Computed values

ωB97M-V//r2SCAN+rVV10 predicts that the etch step (*Si)SiCl3 → *SiCl + SiCl2(g) (SiCl2 leaving; once the site has reacted with 2 Cl2; Ge in place of one of the site's Si neighbours) on Si(100)-(2×1), with one Cl on each dimer atom (1.18 nm² cell) (remark: not checked against measurements; includes the strain of a crowded layer) has a ΔE of reaction to fully separated products, at the best site located of 0.75 eV and an energy of reaction to the adsorbed products, desorption energy not included of 0.69 eV.

HSE06-D3//r2SCAN+rVV10 predicts that HF adsorbed on bare amorphous Al2O3 (coverage 0.90 per nm², intact) (remark: not checked against measurements; one small patch, and a learned potential made the glass; at best metastable, as a reacted form is lower in r2SCAN+rVV10) has an adsorption energy E_ads (negative = exothermic) of -0.84 eV.

PBE0-D3(BJ)/SMD//B3LYP-D4 with no outer waters predicts that the aqueous conversion of [Ce(HO2)2(OH)(H2O)4] (roughly square antiprismatic, doublet, ligand bound by 2 O and 1 OH, protonated at O and coordinated O) to [Ce(HO2)2(OH)(H2O)] (trigonal prismatic, doublet, ligand bound by 2 O and 2 OH, protonated at coordinated O ×2) (balanced by liquid water; ligand, in any protonation state: peroxide) (remark: not checked against measurements) has a standard Gibbs energy change (ΔG°, 25 °C) of -22.9 kJ/mol.

optB88-vdW//r2SCAN+rVV10 predicts that the reaction O-H* + HfCl4 → O-HfCl3* + HCl at a full inhibitor layer of butanethiol (bound by BuSH + OH* → C4H9S* + H2O; 3.3 per nm²) on non-crystalline HfO2 with 6.7 surface OH groups per square nanometer (1.19 nm² surface unit cell) (remark: not checked against measurements; from a constrained structure, not a true saddle; one patch of a glass that a learned potential made) has a transition-state energy relative to the separated reactants of -0.77 eV, an activation energy from the adsorbed state of 0.72 eV and an inhibitor-induced shift in transition-state energy (inhibited minus uninhibited surface, each at its best site) of 0.72 eV.

ωB97M-V//ωB97X-D3(BJ) gives gaseous WO2H(OiPr) (name: hydrido(isopropoxo)dioxotungsten) a weight of W-centered 5d orbitals in the relaxed anion's excess-electron orbital of 68 %, a weight of O-centered 2p orbitals in the relaxed anion's excess-electron orbital of 17 %, a weight of W-centered 6s orbitals in the relaxed anion's excess-electron orbital of 5 % and an rms radius of the added electron's orbital at the anion equilibrium geometry of 1.5 Å.

PBE0-D3(BJ)//ωB97X-D3(BJ) gives the gas-phase dissociative ionization e⁻ + InMe3(C2H4) → InMe3⁺ + C2H4 + 2 e⁻ (remark: not checked against measurements) a 0 K thermochemical threshold energy of 8.17 eV.

harmonic transition-state theory on RPBE//rev-vdW-DF2 gives splitting of CH2CCH* into co-products CH2C* and CH* on the (0001) face of ruthenium a lg(k_fwd/s⁻¹) at 200 °C of 5.0, a lg(k_fwd/s⁻¹) at 300 °C of 6.3, a lg(k_fwd/s⁻¹) at 400 °C of 7.3 and a log10 kb (s⁻¹ per site, unit coverages) at 300 °C of 1.9.

ωB97M-V//ωB97X-D3(BJ) predicts that the gas-phase dissociation AlH(NiPr2)⁻ → AlH⁻ + NiPr2 (remark: not checked against measurements) has an energy change on dissociation at 0 K of 3.40 eV.